DFT results

According to ωB97M-V//ωB97X-D3(BJ), gaseous WHCl2⁻ (anion of: dichlorohydridotungsten) has a ground state multiplicity M of 5.
At the transition-state theory on rev-vdW-DF2//r2SCAN+rVV10 level, the reaction O-H* + AlEt3 → O-AlEt2* + C2H6 (first ligand exchange) on monoclinic HfO2(-111) with hydroxyl coverages of 2.3 OH/nm² (terminal) and 2.3 OH/nm² (bridging) (1.31 nm² surface cell) (remark: r2SCAN+rVV10 missed its lab check on barriers; other bonds change too) shows a log10[k(100 °C)/s⁻¹], starting from the adsorbed state of 8.3, a log10[k(200 °C)/s⁻¹], starting from the adsorbed state of 9.2, a log10[k(300 °C)/s⁻¹], starting from the adsorbed state of 9.8 and a log10[k(400 °C)/s⁻¹], starting from the adsorbed state of 10.2.
According to r2SCAN with HSE06 band edges, Br on Si's site in β-MoSi2 (P6222) (in the growth that favours it most, with chemical potentials relative to the elements of -1.08 eV for Br and -0.49 eV for Si) (remark: an unsure finite-size correction; a lower state may be missing; not checked against measurements) has a formation energy in the +1 charge state with the Fermi level at the valence band maximum of 6.26 eV and a formation energy with the Fermi level at midgap of 6.52 eV.
At the rev-vdW-DF2 on r2SCAN+rVV10 geometries level, the reaction Si-H + H2O → Si-OH + H2 of one molecule with one Si-H bond in hydrogenated amorphous silicon carbonitride (SiCN:H) with 39% H (modelled as Si36N22C28H54) (at one 1.5 Å bond picked as typical, with the attacked Si bonded to 1 H, 1 N and 2 C, and the leaving H to 1 Si) (remark: the same calculation in r2SCAN+rVV10 missed its lab check on reaction energies; the glass is a bond-switching model) shows a net reaction energy (zero at infinitely separated molecule and glass, byproduct evolved as free gas, exothermic negative) of -1.02 eV.